r²SCAN predicts that MgPd₂Zn₂ in P4/mbm has a mean Bader basin volume (Mg) of 7.1 Å³, a mean Bader basin volume (Pd) of 21.1 Å³ and a mean Bader basin volume (Zn) of 14.0 Å³.